First-principles data

Task: estimate the rev-vdW-DF2 result for an ordered monolayer of the thiol C11H22S (R-SH → RS* + H*, R = undec-10-enyl, H* on a surface anion) on bare monoclinic HfO2(001) (3.79 molecules per nm², 1 per cell) (remark: not checked against measurements; the surface may rebuild to a lower form).
Answer: energy change per molecule on reaction of the gas with the uncoated surface (negative if energy is released) -2.29 eV and grafting energy per unit area from the vapour onto the ungrafted surface (negative = favourable) -8.7 eV/nm²

Task: estimate the DFT (PBEsol) result for Pca2₁ HfO2 with Si on 3.12% and Ce on 3.12% of the cation sites (zero stress, one Hf30SiCeO64 SQS supercell, coherent switching, oxygen moving across the cation planes, Pbcm pathway) (remark: not checked against measurements).
Answer: ferroelectric switching barrier 171.3 meV per formula unit, energy of the switched state referenced to the as-built state, dopants staying on the same sites 1.5 meV per formula unit and spontaneous polarization P_s (half the switched charge along c) 73.5 μC/cm²

Q: What does hybrid DFT (HSE06) give for the complex formed by zirconium substituting for aluminum and titanium substituting for aluminum in w-AlN (charge 0, spin 1, about Cs symmetry, nucleus: Al with 4 N at 1.88 to 1.91 Å, 3.02 Å from the atom with the most spin, mean of 2 alike) (remark: the ground state is unsure)?
A: The aluminum-27 nuclear quadrupole coupling eQV_zz/h is -1.90 MHz, the EFG asymmetry (V_xx − V_yy)/V_zz is 0.89, the Voronoi atomic spin population ρ is 0.003 electrons, the s-orbital spin population in the atom's PAW sphere is 0.001 electrons and the p-projected spin magnetization within the atom's PAW sphere is 0.001 electrons.

Q: What does r²SCAN+rVV10 give for the reaction O(surface) + F2(g) → 2 F(surface) + 1/2 O2(g) on fluorinated anatase TiO2(001), with 4.7 terminal F per nm², after replacing 0.8 O per nm² by 2 F each (1.28 nm² cell) (remark: not checked against measurements; a rebuilt layer, which a real surface needn't reach)?
A: The mean energy change of the reaction on going from zero to this coverage is -4.71 eV.